Rh2MnGe (space group P4/mmm) | r2SCAN meta-GGA | average atomic basin volume of rhodium from Bader analysis 16.2 Å³ | average atomic basin volume of manganese from Bader analysis 9.9 Å³ | average atomic basin volume of germanium from Bader analysis 13.1 Å³